Computed values

Compound; Theory; Remark; Result
interstitial H in amorphous In-Mg-O with an In/Mg atomic ratio of 5/1; HSE06; "a learned potential made the glass; not checked against measurements; the RPA puts such levels lower in energy"; standard deviation over sites of the transition level (+1/-1, counting only the hydride at -1) 0.20 eV
N on O's site in amorphous In-Ga oxide (In:Ga = 1:5); DD-PBE0; "a learned potential made the glass; not checked against measurements, and a related check on crystals missed"; "standard deviation over sites of the transition level (+1/-1) 0.34 eV; standard deviation over sites of the transition level above valence band (+1/-1) 0.30 eV"
single H trapped at an O vacancy in amorphous In–Al–O with an In:Al cation ratio of 2:1; HSE06; "a learned potential made the glass; not checked against measurements; the RPA puts such levels lower in energy; some of its traps are shallow in r2SCAN, and may ionise in a larger cell; at some sites another trap is over 1 eV lower"; "standard deviation over sites of the transition level (+1/-1) 0.37 eV; standard deviation over sites of the transition level (+1/-1, after any downhill hop at each charge) 0.36 eV"
O-vacancy defect in a-In-Hf-Zn-O of metal composition In:Hf:Zn = 3:1:2 (atomic); DD-PBE0; "a learned potential made the glass; not checked against measurements; some of its traps are shallow in r2SCAN, and may ionise in a larger cell; leaves out sites that trap nothing; at some sites another trap is over 1 eV lower"; "standard deviation over sites of the transition level (+2/0) 0.52 eV; standard deviation over sites of the transition level (+2/0, after any downhill hop at each charge) 0.44 eV; standard deviation over sites of the transition level (+2/0, with both charges kept at one site) 0.39 eV"
interstitial H in amorphous Sn-Zn-O with an Sn/Zn atomic ratio of 1/1; r²SCAN; "a learned potential made the glass; not checked against measurements; the RPA puts such levels lower in energy; some of its traps are shallow in r2SCAN, and may ionise in a larger cell"; "standard deviation over sites of the transition level (+1/-1) 0.23 eV; standard deviation over sites of the transition level (+1/-1, after any downhill hop at each charge) 0.23 eV"
Cl-doped amorphous Ga-Zn-O (one Cl_O, Ga:Zn = 1:1); HSE06; "a learned potential made the glass; not checked against measurements; some of its traps are shallow in r2SCAN, and may ionise in a larger cell"; standard deviation over sites of the transition level (+1/-1) 0.22 eV
O interstitial in amorphous In-Ga-Zn-O (In:Ga:Zn = 3:2:1); DD-PBE0; "a learned potential made the glass; not checked against measurements, and a related check on crystals missed"; "standard deviation over sites of the transition level (0/-2) 0.20 eV; standard deviation over sites of the transition level above valence band (0/-2) 0.20 eV"